{"compound": "Na3LiI4", "space_group": "P-43m", "method": "PW91", "elastic constant C44 [GPa]": 0.35, "Poisson's ratio (Hill average)": 0.475, "longitudinal speed of sound in a polycrystal [km/s]": 2.075, "transverse speed of sound in a polycrystal [km/s]": 0.450, "elastic Debye temperature [K]": 43.76}
{"compound": "TlAlSb₂", "space_group": "P4̄m2, No. 115", "method": "MACE-MPA-0+D3(BJ) (machine-learned potential)", "volume [Å³/atom]": 32.6}
{"compound": "sodium chromite", "space_group": "C2/m, No. 12", "system": "pressurized to 8 GPa", "method": "DFT-PBEsol", "longest distance from O to its first shell of neighbours [Å]": 1.982, "change in volume [%]": -5.315}
{"compound": "Pb₂AlNbO₆", "space_group": "P4/mmm, No. 123", "system": "+1% (001) biaxial strain", "method": "MACE-MPA-0 (machine-learned potential)", "energy relative to the unstrained cell [meV/atom]": 2.280, "mean in-plane stress, positive in tension [GPa]": 2.809}
{"compound": "LiSbTe₂", "space_group": "P3̄m1, No. 164", "system": "-2% uniaxial deformation along [0001]", "method": "vdW-DF-cx", "volume [Å³/atom]": 27.9}
{"compound": "SiMoN2", "space_group": "P3m1", "method": "PET-OMat-S (machine-learned potential)", "elastic constant C44 [GPa]": 109.2, "Poisson's ratio (Hill average)": 0.279, "longitudinal speed of sound in a polycrystal [km/s]": 8.200, "transverse speed of sound in a polycrystal [km/s]": 4.542, "elastic Debye temperature [K]": 686.6}
{"compound": "FeNiB2", "space_group": "P21/m", "system": "+0.75% uniaxial strain along [100]", "method": "DFT-r2SCAN", "calculated band gap [eV]": 0.00}
{"compound": "Sc2GaAlO6", "space_group": "Cm", "method": "DFT (LDA)", "electron effective mass [m_e]": 0.60}